Experimentally, HfO2 (monoclinic, P21/c) has a band gap of 5.7 eV. According to PBEsol, HfO2 (space group P-3m1) has a calculated electronic band gap of 4.44 eV. Experimentally, HgSe (F-43m) has a band gap of 0.0 eV (zero-gap material). According to GW (G₀W₀@PBE), cinnabar-type mercury(II) selenide has a calculated electronic band gap of 0.97 eV. Experiment gives Ba2Ti2Fe2As4O (I4/mmm) a band gap of 0 eV (a metal, no gap). According to PBE, tetragonal Ba$_2$Ti$_2$Fe$_2$As$_4$O (space group I4/mmm) (remark: doubtful) has a calculated electronic band gap of 0.00 eV. According to PBEsol, PbCaZr2O6 (space group P4/mmm) has a calculated electronic band gap of 2.79 eV.